DFT results

Q: What does r²SCAN+rVV10 shifted to the HSE06 gap give for AsCuTe₂ in Pnma, No. 62?
A: The index of refraction along a at a wavelength of 589 nm is 4.49, the refractive index at 589 nm for light polarized along b is 3.98 and the nc(589 nm) is 4.45.